Simulation summary

Within Slack's formula on r2SCAN's elastic constants, Be6Al6C3Se5S4 in P-4m2, no. 115 is found to have a Slack-model lattice thermal conductivity κ_L at 300 K of 10.7 W m-1 K-1.

Sc2InS4 in C2/m, no. 12 was studied in Slack's formula on r2SCAN's elastic constants, where its Slack-model lattice thermal conductivity κ_L at 300 K equals 6.1 W m-1 K-1.

Li2MgCrRe2B6P12 in Cm, no. 8 was studied in Slack's formula on r2SCAN's elastic constants, where its Slack-model lattice thermal conductivity κ_L at 300 K equals 14.0 W m-1 K-1.

Within Slack's formula on r2SCAN's elastic constants, magnesium ditelluride in Pnnm, no. 58 is found to have a Slack-model lattice thermal conductivity κ_L at 300 K of 2.8 W m-1 K-1.

Within Slack's formula on r2SCAN+U's elastic constants, Mg2FeGaAl2O8 in Imm2, no. 44 is found to have a Slack-model lattice thermal conductivity κ_L at 300 K of 16.0 W m-1 K-1.

Within Slack's formula on r2SCAN's elastic constants, Ta2V4O9 in P-3c1 is found to have a Slack-model lattice thermal conductivity κ_L at 300 K of 2.8 W m-1 K-1.

ScTa3S6 in R32 was studied in Slack's formula on r2SCAN's elastic constants, where its Slack-model lattice thermal conductivity κ_L at 300 K equals 6.2 W m-1 K-1.

Within Slack's formula on r2SCAN's elastic constants, aluminium antimonate in Cmmm, no. 65 is found to have a Slack-model lattice thermal conductivity κ_L at 300 K of 41.0 W m-1 K-1.

Within Slack's formula on r2SCAN's elastic constants, BaS8 in C2, no. 5 is found to have a Slack-model lattice thermal conductivity κ_L at 300 K of 0.6 W m-1 K-1.

Within Slack's formula on r2SCAN's elastic constants, half-Heusler ZrPdPb in F-43m, no. 216 is found to have a Slack-model lattice thermal conductivity κ_L at 300 K of 11.2 W m-1 K-1.

Within Slack's formula on r2SCAN's elastic constants, Mo2O3(PO4)2 in Fmm2, no. 42 is found to have a Slack-model lattice thermal conductivity κ_L at 300 K of 1.1 W m-1 K-1.

Within Slack's formula on r2SCAN+U's elastic constants, CaCo5O10 in C2/c is found to have a Slack-model lattice thermal conductivity κ_L at 300 K of 2.4 W m-1 K-1.

Within Slack's formula on r2SCAN's elastic constants, PtSiS in P213, no. 198 is found to have a Slack-model lattice thermal conductivity κ_L at 300 K of 14.1 W m-1 K-1.

Within Slack's formula on r2SCAN+U+rVV10's elastic constants, NiGaAlO4 in Imma is found to have a Slack-model lattice thermal conductivity κ_L at 300 K of 12.4 W m-1 K-1.

wurtzite magnesium monosulfide was studied in Slack's formula on r2SCAN+rVV10's elastic constants, where its Slack-model lattice thermal conductivity κ_L at 300 K equals 3.6 W m-1 K-1.

RaNiO3 in P63/mmc was studied in Slack's formula on r2SCAN+U's elastic constants, where its Slack-model lattice thermal conductivity κ_L at 300 K equals 1.6 W m-1 K-1.